Q: What does HSE06 give for AlZnBaSi2 (No. 119)?
A: The density of states N(E) averaged over approximately E_F ± 0.4 eV is 0.304 states/eV per atom.

Q: What does r²SCAN give for the Al3V2 (0 0 1) surface (No. 213) (film 6.6 angstroms in thickness)?
A: The E_surf is 1.82 J m⁻².

Q: What does HISS give for ordered HfS1.4Se0.6 (No. 8) (remark: doubtful)?
A: The conduction-band effective mass is 0.58 mₑ.

Task: estimate the LDA result for the CuY3 (1 1 0) surface (No. 123) (film 4.9 angstroms in thickness).
Answer: work function 2.33 eV

Q: What does rVV10 give for a vanadium atom occupying a Ta lattice site in tantalum disulfide (No. 166) (1 in every 8 substituted)?
A: The cell parameter a is 3.409 Å, the lattice parameter c is 35.89 Å, the average distance from the dopant site to its 6 nearest neighbors is 2.447 Å and the relative change in mean atomic volume is -0.595 %.

Q: What does PBEsol give for ReB2-type RuB2 (P63/mmc)?
A: The density of states N(E) averaged over approximately E_F ± 0.2 eV is 0.374 states/eV per atom.

Task: estimate the PBEsol result for a neutral Sn-on-Hg antisite in Cu2HgSnS2Se2 (C2) (32-atom cell, from the pure elements).
Answer: ΔE_f 0.42 eV

Task: estimate the PBEsol result for As substituting for Ge in BaRh3Ge2 (P6/mmm) (1 in 12).
Answer: ΔE_sub -0.04 eV

Q: What does r²SCAN give for ZrCaAsPO8 (No. 8)?
A: The elastic Debye temperature θ_D is 437.0 K.

Q: What does mBEEF give for Sn5PbS6 (No. 12)?
A: The average volume per atom is 25.0 Å^3/atom.

Q: What does MS-B86bl give for CrWMo2Ta2N6 (No. 8) (remark: doubtful: it includes the strain energy of another functional's geometry)?
A: The Ta2Mo3CrN6–Ta2W3CrN6 mixing energy (C2/m endmembers as reference) is 0.668 meV atom⁻¹.

Task: estimate the PET-OMat-S (machine-learned potential) result for a neutral Ni vacancy (site 1 of 3) in Cr3Ni5 (Cmmm) (32-atom cell, Ni-rich).
Answer: ΔE_f 1.61 eV